Calculated properties

| crystal | symmetry | case | measured | method | remark | computed bandgap energy [eV] |
|---|---|---|---|---|---|---|
| (101) Zr$_{4}$GeSi surface | P4/mcc, no. 124 | film thickness 8.3 Å | - | HISS | - | 0.00 |
| Mg$_{2}$AlGa$_{3}$O$_{8}$ | Cm, no. 8 | - | - | evGW0@r²SCAN | - | 5.70 |
| Mg2Cu3P | P63/mmc | - | - | HSE | - | 0.00 |
| (110) rock-salt gallium nitride surface | - | film thickness 4.5 Å | bulk GaN (P63mc): band gap = 3.39 eV (300 K) | HSE | - | 0.00 |
| PbSnSTe | P2$_{1}$/m, no. 11 | - | - | HSE | - | 0.83 |
| TaNbWMo | P4mm, no. 99 | - | - | HSE | - | 0.00 |
| LaScCu4 | P6/mmm | (10-10) surface, 3.7 Å film | - | HISS | - | 0.00 |
| (001) NbIr$_{2}$ surface | I4$_{1}$/amd, no. 141 | film thickness 12.0 Å | - | LDA (VWN) | - | 0.00 |
| PbBi$_{2}$Po$_{4}$ | R$\bar{3}$m, no. 166 | sheet, 2 ML | - | SCAN+rVV10 | doubtful: the gap is so narrow that the bands may be crossed or inverted | 0.14 |
| L12 NbRu$_{3}$ | Pm$\bar{3}$m, no. 221 | - | NbRu3 (phase not stated): band gap = 0 eV (a metal, no gap) | WC | - | 0.00 |
| VWMoRu | F$\bar{4}$3m, no. 216 | - | - | GGA-PBEsol | - | 0.00 |
| low-temperature orthorhombic NaCN | Pmmn | - | - | HISS | - | 7.76 |
| In4PAs3 | R-3m | (10-10) surface, 3.4 Å film | - | HSE | - | 0.00 |
| PtNiF$_{2}$ | R$\bar{3}$m, no. 166 | - | - | HSE | - | 0.00 |
| MgZnS$_{2}$ | Pmn2$_{1}$, no. 31 | - | - | HSE03 | - | 3.64 |
| ZrPdIn2 | Cmcm | (010) surface, 10.4 Å film | - | r²SCAN | - | 0.00 |
| (100) Pt$_{4}$Ni$_{3}$Ga surface | I4/mmm, no. 139 | film thickness 3.8 Å | - | HSE12s | - | 0.00 |
| In$_{2}$HfO$_{5}$ | Cmcm, no. 63 | - | - | HSE | - | 4.07 |
| RbCdInI$_{4}$Br$_{2}$ | C2, no. 5 | - | - | HSE | - | 2.98 |
| (100) Zn$_{2}$InAl$_{2}$ surface | I4/mmm, no. 139 | film thickness 4.0 Å | - | HSE | - | 0.00 |
| TiPdSi | Pnma, no. 62 | - | - | HISS | - | 0.00 |
| (100) Pd$_{5}$Au surface | C2/m, no. 12 | film thickness 11.3 Å | - | AM05 | - | 0.00 |
| TiNb2Ga2 | P4/mbm | - | - | HSE | - | 0.00 |
| (010) Ti$_{2}$VSi$_{2}$Ge surface | Cmmm, no. 65 | film thickness 10.7 Å | - | r²SCAN | - | 0.00 |